First-principles data

According to SevenNet-0+D3(BJ) (machine-learned potential), CaPbHfTiO6 (Pm) (remark: doubtful: the cell and its end members may not have kept one structure) has an enthalpy of mixing ΔH_mix from the Pmm2 end members CaPbTi₂O₆ and CaPbHf₂O₆ of 8.447 meV/atom.